r2SCANh predicts that Cd2Re2O7 (Fd-3m) has a spin moment of Re of 0.97 μB.